Q: What does r²SCAN give for an O atom (bonded to 2 Ga and 2 Zn; to 1 In, 2 Ga and 1 Zn without the defect; 3.28 Å from the defect) at interstitial H (charge -1; as H on metal; nearest metals In at 1.8 Å, Ga at 2.7 Å, Zn at 2.8 Å, Ga at 3.1 Å and In at 3.3 Å) in amorphous InGaZnO4 of low density (4.75 g/cm³) (remark: such values missed their lab check; a learned potential made the glass; usually not the lowest form at this charge; the sign means little, as η is near 1)?
A: The ¹⁷O QCC (C_Q) is 3.17 MHz and the quadrupole asymmetry parameter η is 0.94.